DFT results

[WC] ScIn2SiTe2 (space group C2/c, No. 15), at 1 GPa: density of states within about 0.4 eV of the Fermi energy = 0.380 states/eV per atom